Cd3Zn2O5 (space group R-3m) by PW91 (remark: doubtful) → electronic density of states near the Fermi level (within about 0.2 eV) 0.021 states/eV per atom